Calculated properties

The (310) face of Bi$_{2}$(SeO$_{3}$)$_{2}$(SeO$_{4}$) [#15] (top layer Bi, then BiO$_{3}$, from the bulk band edges) was studied in HSE06, where its electron affinity (EA) equals 2.4 eV.